{"formula": "O vacancy with added H near the interface of SiO2 on 4H-SiC(11-20)", "case": "0.6 Å into the amorphous SiO2 from interface 1", "xc": "r2SCAN", "remark": "one site in one model; one charge is only metastable; the passivant doesn't stay bonded at the defect; the same calculation in HSE06 missed its lab check", "(+3/+1) charge transition level above the VBM of 4H-SiC [eV]": -1.07}
{"formula": "bare TiSi₂ (001) substrate (C54 phase)", "case": "B atom (bonded to 4 H and B) of intact adsorbed B2H6, coverage 0.64 per nm²", "xc": "r2SCAN ΔSCF on r2SCAN+rVV10 geometries", "remark": "not checked against measurements; the thin slab distorts; the surface is metastable, as it has a lower form; at best metastable, as a reacted form is lower", "initial-state contribution to the B 1s core-level shift relative to B bonded to 4 H and B in gas-phase B₂H₆ (work function of the adsorbate-free surface added) [eV]": 0.13}
{"formula": "pristine W(110)", "case": "reaction [CH2O]* + HfCp2Me2 → Me* + [CH2O]Hf(C5H5)2Me* (HfCp2Me2 = bis(cyclopentadienyl)dimethylhafnium) at a full inhibitor layer of trimethoxy(propyl)silane (bound by Si(nPr)(OMe)3 → SiC5H13O2* + CH2O* + ½ H2; 2.0 per nm²), 1.48 nm² cell", "xc": "optB88-vdW//r2SCAN+rVV10", "remark": "not checked against measurements", "energy of the adsorbed products relative to the separated reactants [eV]": 0.41}
{"formula": "P42/mnm SnO₂ containing 5.7×10²⁰ H atoms/cm³ in place of 1.04% of the O atoms", "case": "periodic array of neutral dopants, at the undoped r2SCAN lattice, no spin-orbit coupling", "xc": "TASK on r2SCAN geometries", "remark": "not checked against measurements", "EV(doped) − EV(undoped) with the host cores aligned [eV]": -0.020, "spectral weight retained by the valence band edge [%]": 96, "H character at the top of the valence band [%]": 0.0, "ΔEC on doping (host-core aligned) [eV]": 0.081, "remaining spectral weight at the bottom of the conduction band [%]": 98, "proportion of the CBM wavefunction residing on H [%]": 0.9}
{"formula": "the gas-phase reaction HfCp2Cl2 + SiF(OH)(OSiH3)2 → Hf(OSiF(OSiH3)2)Cp2Cl + HCl", "case": "second reactant: a molecular model of a silanol beside a fluoride; surface modeled: silica", "xc": "ωB97M-V//ωB97X-D3(BJ)", "Eckart tunneling correction factor for the highest transition state at 100 °C": 1, "Eckart tunneling correction factor for the highest transition state at 200 °C": 1, "Eckart tunneling correction factor for the highest transition state at 300 °C": 1, "Eckart tunneling correction factor for the highest transition state at 400 °C": 1}
{"formula": "unsaturated bond on a Ga atom bonded to three N atoms, close to the interface of Si₃N₄ on the polar faces of GaN", "case": "0.6 Å into the GaN from interface 1, the Ga face, (0001), of GaN against Si3N4, total charge 0, reaction: Ga-H → bare Ga + H on a nearby anion", "xc": "HSE06", "remark": "one path at one site in one model; not checked against measurements", "energy of the final state relative to the initial state [eV]": 1.27}
{"formula": "polar orthorhombic zirconium(IV) oxide", "case": "Ar interstitial (Arᵢ)", "xc": "HSE06", "remark": "the carriers may be the host's own; a lower state may be missing; a charge may not be stable; a further charge may be stable; this method missed its lab check", "highest thermodynamically stable charge state [e]": 4}
{"formula": "adsorption system SiOC(CH₃)(CHC(CH₃)(O)) on rhodium (111)", "xc": "optB88-vdW//rev-vdW-DF2", "remark": "the same calculation in rev-vdW-DF2 missed its lab check", "energy of formation from CH₄(g), H₂O(g), SiH₄(g) and H₂(g) [eV]": 2.34}